Within r²SCAN, Zn2SnSe4 in #121 is found to have a formation energy of -0.65 eV per atom. Within GW (G₀W₀@HSE06), Mg2ZnSe2S in Cmc21 is found to have a theoretical band gap of 4.47 eV. Within r²SCAN, the TiTaSi(012) surface in #70 is found to have a work function of 4.09 eV. Sr4Zr3O10 in I4/mmm was studied in r²SCAN, where its volume equals 14.8 Å³ per atom. Within r²SCAN, the (221) surface of TiVW2 in Fm-3m is found to have a work function of 4.20 eV. Pr12Ni6Tl in #204 was studied in r²SCAN, where its shear modulus equals 17 GPa and its Young's modulus equals 46 GPa. Within HSE, BaMg2Al2N4 in #8 is found to have a theoretical least direct gap of 3.57 eV. Janus SnSeS was studied in r2SCAN+rVV10, where its shear modulus equals 21 GPa and its Young's modulus equals 53 GPa.